## RaCdSbF in P4/nmm, Sn substituting for Sb, 1 in 8
r2SCAN results
ΔE_sub: 1.04 eV

## Mg₂PdO₄ in Cmmm, Cu at the Pd position, on 1 of 4 sublattice sites
HSE06 results
ΔE_sub: 1.42 eV

## ordered W₀.₅Mo₀.₅O₂ in C2/m, Sb at the Mo position, on 1 of 6 sublattice sites
HSE06 results
ΔE_sub: 4.28 eV

## RhBiS in P213, Sb substituting for Bi, 1 in 8
PBEsol results
ΔE_sub: -0.45 eV